Computed values

We ran HSE06 on substitutional W on an Ga site with added H near the amorphous Al2O3/amorphous InGaZnO4 interface (6.7 Å into the amorphous InGaZnO4 from interface 1) (remark: one site in one model; includes a wider rearrangement of the stack; not checked against measurements) and found that its E_B, positive when bound, relative to interstitial H 4.7 Å deep in amorphous InGaZnO4, E_F = E_VBM of amorphous InGaZnO4 is -0.49 eV, its energy to release H to an interstitial site 4.7 Å into amorphous InGaZnO4, Fermi level at mid-gap of amorphous InGaZnO4 is -0.49 eV and its binding energy (positive if bound) relative to interstitial H 4.7 Å into the amorphous InGaZnO4, Fermi level at the CBM of amorphous InGaZnO4 is -0.49 eV.